Relaxed structures from a DFT study of CoCp(CO)2 adsorbed on Co/Si-terminated CoSi(100) precovered with 2.6 N(CH3)2 per nm²

They can include metastable forms and reference structures, such as a clean host or a free molecule. Learned potentials proposed many of the starting structures, and made any amorphous part.

A slab (C15Co65H29N4O2Si64), relaxed in rev-vdW-DF2 with the first 64 atoms held:
179
Lattice="12.4992 0 0 0 12.4992 0 0 0 30" pbc="T T F"
Co 0 2.219 6
Co 6.25 2.219 6
Co 3.125 5.344 6
Co 9.374 5.344 6
Co 0 8.469 6
Co 6.25 8.469 6
Co 3.125 11.594 6
Co 9.374 11.594 6
Si 0.983 0 6.055
Si 7.232 0 6.055
Si 4.107 3.125 6.055
Si 10.357 3.125 6.055
Si 0.983 6.25 6.055
Si 7.232 6.25 6.055
Si 4.107 9.374 6.055
Si 10.357 9.374 6.055
Si 4.687 0.58 6.874
Si 10.937 0.58 6.874
Co 2.468 1.562 6.929
Co 8.718 1.562 6.929
Si 1.562 3.704 6.874
Si 7.812 3.704 6.874
Co 5.593 4.687 6.929
Co 11.842 4.687 6.929
Si 4.687 6.829 6.874
Si 10.937 6.829 6.874
Co 2.468 7.812 6.929
Co 8.718 7.812 6.929
Si 1.562 9.954 6.874
Si 7.812 9.954 6.874
Co 5.593 10.937 6.929
Co 11.842 10.937 6.929
Co 4.687 2.468 8.21
Co 10.937 2.468 8.21
Co 1.562 5.593 8.21
Co 7.812 5.593 8.21
Co 4.687 8.718 8.21
Co 10.937 8.718 8.21
Co 1.562 11.842 8.21
Co 7.812 11.842 8.21
Si 0.58 1.562 8.264
Si 6.829 1.562 8.264
Si 3.704 4.687 8.264
Si 9.954 4.687 8.264
Si 0.58 7.812 8.264
Si 6.829 7.812 8.264
Si 3.704 10.937 8.264
Si 9.954 10.937 8.264
Co 5.344 0 9.139
Co 11.594 0 9.139
Si 3.125 0.983 9.084
Si 9.374 0.983 9.084
Co 2.219 3.125 9.139
Co 8.469 3.125 9.139
Si 0 4.107 9.084
Si 6.25 4.107 9.084
Co 5.344 6.25 9.139
Co 11.594 6.25 9.139
Si 3.125 7.232 9.084
Si 9.374 7.232 9.084
Co 2.219 9.374 9.139
Co 8.469 9.374 9.139
Si 0 10.357 9.084
Si 6.25 10.357 9.084
Co 0.014 2.215 10.418
Co 6.256 2.218 10.426
Co 3.131 5.342 10.426
Co 9.389 5.34 10.418
Co 0.007 8.467 10.426
Co 6.264 8.465 10.418
Co 3.139 11.59 10.418
Co 9.38 11.592 10.426
Si 4.111 3.121 10.491
Si 10.356 3.116 10.49
Si 0.986 6.246 10.491
Si 7.231 6.241 10.49
Si 4.106 9.366 10.49
Si 10.361 9.371 10.491
Si 0.981 12.49 10.491
Si 7.236 12.496 10.491
Si 4.68 0.572 11.302
Si 10.959 0.557 11.31
Co 2.481 1.535 11.309
Co 8.742 1.531 11.346
Si 1.555 3.697 11.302
Si 7.835 3.682 11.309
Co 5.618 4.655 11.347
Co 11.855 4.659 11.31
Si 4.709 6.807 11.31
Si 10.93 6.821 11.303
Co 2.492 7.78 11.347
Co 8.731 7.785 11.309
Si 1.584 9.932 11.31
Si 7.805 9.947 11.302
Co 5.606 10.91 11.309
Co 11.867 10.905 11.346
Co 4.729 2.511 12.623
Co 10.968 2.461 12.592
Co 1.603 5.635 12.623
Co 7.843 5.588 12.592
Co 4.718 8.711 12.592
Co 10.978 8.761 12.622
Co 1.593 11.836 12.593
Co 7.854 11.887 12.625
Si 6.824 1.558 12.738
Si 3.698 4.683 12.737
Si 0.574 7.808 12.739
Si 9.949 10.932 12.737
Si 0.589 1.521 12.834
Si 9.964 4.646 12.836
Si 6.838 7.771 12.834
Si 3.714 10.897 12.834
Co 2.195 3.072 13.402
Co 11.57 6.197 13.404
Co 8.445 9.323 13.402
Co 5.32 12.448 13.402
Si 3.214 0.941 13.457
Co 8.443 3.069 13.481
Si 0.089 4.066 13.457
Co 5.316 6.193 13.48
Si 9.464 7.191 13.457
Co 2.192 9.321 13.482
Si 6.339 10.316 13.456
Co 11.564 12.444 13.484
Si 9.49 0.922 13.614
Si 6.368 4.045 13.611
Si 3.239 7.168 13.613
Si 0.115 10.294 13.614
N 8.845 1.812 15.114
N 5.717 4.93 15.109
N 2.59 8.054 15.108
N 11.959 11.178 15.109
H 6.956 0.855 15.303
H 3.845 3.94 15.295
H 0.695 7.101 15.3
H 10.081 10.196 15.29
H 10.767 2.651 15.435
H 7.626 5.797 15.429
H 4.508 8.903 15.429
H 1.369 12.043 15.437
C 7.737 1.307 15.934
C 4.61 4.417 15.926
C 1.476 7.558 15.928
C 10.85 10.664 15.924
C 9.866 2.39 16.006
C 6.734 5.513 16.003
C 3.613 8.63 16.002
C 0.476 11.758 16.007
H 0.066 0.158 16.499
H 7.29 2.135 16.512
H 9.471 3.305 16.481
H 4.141 5.244 16.487
H 6.327 6.412 16.497
H 1.029 8.389 16.497
H 3.213 9.534 16.492
H 10.386 11.492 16.488
H 8.097 0.535 16.641
H 4.979 3.663 16.647
H 1.832 6.793 16.645
H 11.213 9.904 16.641
H 10.138 1.667 16.8
H 7.026 4.782 16.783
H 3.894 7.901 16.786
H 0.762 11.028 16.789
O 11.545 7.389 18.351
H 11.305 3.504 19.295
C 11.419 6.808 19.346
H 8.966 4.843 19.508
C 10.916 3.945 20.208
C 9.665 4.666 20.323
Co 11.241 5.926 20.819
C 11.538 3.945 21.473
H 12.497 3.503 21.723
C 9.506 5.091 21.665
C 12.163 7.078 21.712
H 8.67 5.65 22.073
O 0.28 7.859 22.306
C 10.687 4.688 22.368
H 10.9 4.89 23.414

A slab (C15Co65H29N4O2Si64), relaxed in rev-vdW-DF2 with the first 64 atoms held:
179
Lattice="12.4992 0 0 0 12.4992 0 0 0 30" pbc="T T F"
Co 0 2.219 6
Co 6.25 2.219 6
Co 3.125 5.344 6
Co 9.374 5.344 6
Co 0 8.469 6
Co 6.25 8.469 6
Co 3.125 11.594 6
Co 9.374 11.594 6
Si 0.983 0 6.055
Si 7.232 0 6.055
Si 4.107 3.125 6.055
Si 10.357 3.125 6.055
Si 0.983 6.25 6.055
Si 7.232 6.25 6.055
Si 4.107 9.374 6.055
Si 10.357 9.374 6.055
Si 4.687 0.58 6.874
Si 10.937 0.58 6.874
Co 2.468 1.562 6.929
Co 8.718 1.562 6.929
Si 1.562 3.704 6.874
Si 7.812 3.704 6.874
Co 5.593 4.687 6.929
Co 11.842 4.687 6.929
Si 4.687 6.829 6.874
Si 10.937 6.829 6.874
Co 2.468 7.812 6.929
Co 8.718 7.812 6.929
Si 1.562 9.954 6.874
Si 7.812 9.954 6.874
Co 5.593 10.937 6.929
Co 11.842 10.937 6.929
Co 4.687 2.468 8.21
Co 10.937 2.468 8.21
Co 1.562 5.593 8.21
Co 7.812 5.593 8.21
Co 4.687 8.718 8.21
Co 10.937 8.718 8.21
Co 1.562 11.842 8.21
Co 7.812 11.842 8.21
Si 0.58 1.562 8.264
Si 6.829 1.562 8.264
Si 3.704 4.687 8.264
Si 9.954 4.687 8.264
Si 0.58 7.812 8.264
Si 6.829 7.812 8.264
Si 3.704 10.937 8.264
Si 9.954 10.937 8.264
Co 5.344 0 9.139
Co 11.594 0 9.139
Si 3.125 0.983 9.084
Si 9.374 0.983 9.084
Co 2.219 3.125 9.139
Co 8.469 3.125 9.139
Si 0 4.107 9.084
Si 6.25 4.107 9.084
Co 5.344 6.25 9.139
Co 11.594 6.25 9.139
Si 3.125 7.232 9.084
Si 9.374 7.232 9.084
Co 2.219 9.374 9.139
Co 8.469 9.374 9.139
Si 0 10.357 9.084
Si 6.25 10.357 9.084
Co 0.014 2.215 10.418
Co 6.256 2.217 10.426
Co 3.131 5.342 10.426
Co 9.389 5.34 10.418
Co 0.007 8.467 10.426
Co 6.264 8.465 10.418
Co 3.139 11.59 10.418
Co 9.38 11.592 10.426
Si 4.111 3.121 10.491
Si 10.356 3.116 10.49
Si 0.986 6.246 10.491
Si 7.231 6.241 10.49
Si 4.106 9.365 10.49
Si 10.361 9.371 10.491
Si 0.981 12.49 10.49
Si 7.236 12.495 10.491
Si 4.68 0.572 11.302
Si 10.959 0.557 11.31
Co 2.481 1.535 11.309
Co 8.743 1.53 11.346
Si 1.556 3.697 11.302
Si 7.834 3.682 11.309
Co 5.618 4.655 11.346
Co 11.855 4.659 11.309
Si 4.71 6.806 11.311
Si 10.93 6.822 11.302
Co 2.493 7.78 11.347
Co 8.73 7.785 11.309
Si 1.585 9.931 11.31
Si 7.805 9.947 11.302
Co 5.606 10.909 11.309
Co 11.867 10.905 11.347
Co 4.729 2.511 12.624
Co 10.968 2.462 12.592
Co 1.604 5.635 12.623
Co 7.843 5.588 12.592
Co 4.718 8.712 12.592
Co 10.978 8.76 12.622
Co 1.593 11.836 12.592
Co 7.854 11.886 12.624
Si 6.824 1.558 12.737
Si 3.699 4.683 12.738
Si 0.574 7.808 12.738
Si 9.949 10.933 12.738
Si 0.589 1.521 12.834
Si 9.963 4.646 12.834
Si 6.838 7.771 12.836
Si 3.714 10.896 12.834
Co 2.195 3.072 13.402
Co 11.57 6.197 13.402
Co 8.445 9.322 13.402
Co 5.32 12.447 13.402
Si 3.214 0.941 13.456
Co 8.442 3.069 13.48
Si 0.089 4.065 13.456
Co 5.317 6.193 13.483
Si 9.464 7.191 13.456
Co 2.192 9.319 13.482
Si 6.339 10.316 13.456
Co 11.565 12.445 13.484
Si 9.49 0.922 13.616
Si 6.367 4.045 13.611
Si 3.241 7.169 13.613
Si 0.116 10.294 13.612
N 8.837 1.81 15.112
N 5.719 4.926 15.113
N 2.589 8.052 15.109
N 11.962 11.177 15.108
H 6.966 0.817 15.294
H 3.839 3.948 15.292
H 0.712 7.069 15.293
H 10.087 10.192 15.292
H 10.751 2.666 15.439
H 7.625 5.798 15.438
H 4.502 8.911 15.434
H 1.375 12.038 15.432
C 7.725 1.304 15.925
C 4.614 4.405 15.926
C 1.481 7.539 15.925
C 10.856 10.662 15.924
C 9.851 2.397 16.008
C 6.738 5.501 16.011
C 3.607 8.631 16.005
C 0.48 11.759 16.004
H 0.075 0.163 16.492
H 7.246 2.139 16.468
H 9.449 3.31 16.483
H 4.155 5.226 16.506
H 6.329 6.39 16.521
H 1.018 8.364 16.492
H 3.203 9.533 16.496
H 10.391 11.488 16.491
H 4.979 3.631 16.628
H 1.847 6.779 16.641
H 11.222 9.903 16.641
H 8.088 0.561 16.661
H 10.129 1.678 16.803
H 7.04 4.763 16.78
H 3.893 7.903 16.788
H 0.765 11.032 16.789
H 7.24 3 19.018
H 5.143 4.717 19.029
O 9.223 6.056 19.335
C 6.687 3.316 19.899
C 5.569 4.229 19.901
C 8.401 5.618 20.025
Co 7.18 4.953 21.046
C 6.929 2.873 21.237
C 5.165 4.395 21.24
H 7.691 2.169 21.556
H 4.374 5.047 21.599
C 6.018 3.571 22.071
C 7.49 6.091 22.304
O 7.7 6.859 23.147
H 5.96 3.499 23.153
